Simulation summary

Li4Mn3O6F in C2/m was studied in PBE+U, where its magnetization M equals 0.00 μ_B/atom. Within DFT-LDA, Pd2NiCd in Pmm2 is found to have a magnetization M of 0.08 μ_B/atom. FeSi in Fm-3m was studied in HSE06 hybrid DFT (remark: not the ground state), where its magnetization M equals 1.47 μ_B/atom. Measurements on FeSi (phase not stated) find a saturation moment per atom of 0.1 μB (5 K, disordered alloy, per Fe atom, magnetisation measurements). CoMn in R-3m (+3.6% shear strain between [11-20] and [0001]) was studied in revPBE, where its magnetization M equals 0.47 μ_B/atom. Within DFT (PBE), CoCuAl in Fmmm is found to have a magnetization M of 0.40 μ_B/atom. MnSnTa2O8 in C2/m (spins alternating (010) planes) was studied in vdW-DF-cx, where its magnetization M equals 0.00 μ_B/atom. Within DFT (PBEsol), Ba2CuB6O12 in R-3 is found to have a magnetization M of 0.05 μ_B/atom. Within r2SCAN meta-GGA, Suzuki-type Li6CoCl8 is found to have a magnetization M of 0.20 μ_B/atom. LuNiF6 in P42/mcm was studied in r2SCAN meta-GGA, where its magnetization M equals 0.38 μ_B/atom. Ta2Fe3Ga in P63/mmc was studied in DFT (PBE), where its magnetization M equals 0.75 μ_B/atom. Ba3Ni4P4 in Immm was studied in DFT (PBE), where its magnetization M equals 0.00 μ_B/atom. RbCuScN2 in P-4m2 (+2% uniaxial strain along [100]) was studied in DFT (PBEsol), where its magnetization M equals 0.00 μ_B/atom. FeTiO3 in R3c was studied in DFT (PBE), where its magnetization M equals 0.00 μ_B/atom. Within HSE06 hybrid DFT, Bi2CoAlO6 in Pmm2 (remark: not the ground state) is found to have a magnetization M of 0.40 μ_B/atom. MnFeCo3Pt3 in P4mm was studied in DFT (PBEsol), where its magnetization M equals 1.40 μ_B/atom. Within DFT (PBEsol), MnCo2B in Pnma is found to have a magnetization M of 1.19 μ_B/atom. Within DFT (PBEsol), TiCo2Cu in P3m1 is found to have a magnetization M of 0.74 μ_B/atom. nickel oxide (NiO) in P42/mmc (on the lattice of PdO) was studied in revPBE, where its magnetization M equals 0.17 μ_B/atom. Mn2GaAlGe2 in P4mm (-2.4% biaxial strain in the (110) plane, other dimensions held) was studied in DFT (PBE), where its magnetization M equals 0.56 μ_B/atom. Within DFT (PBE), Ta5V5N12 in P321 is found to have a magnetization M of 0.09 μ_B/atom. W2MoReSe8 in P3m1 (at 8 GPa) was studied in DFT-LDA, where its magnetization M equals 0.00 μ_B/atom. Within DFT (PBEsol), Fe2Co3Ni3 in R-3m is found to have a magnetization M of 1.51 μ_B/atom. Within DFT (PBE), V2WMoTe8 in P3m1 (+0.5% biaxial strain in the (0001) plane) is found to have a magnetization M of 0.15 μ_B/atom. Within WC, BaCaMn2Bi4 in P4mm (+2% biaxial strain in the (100) plane) (remark: not the ground state) is found to have a magnetization M of 0.99 μ_B/atom.